Simulation summary

BaBAsO5 (P3121), element: O, hole: whole by r²SCAN => first peak position above the first inflection point 0.4 eV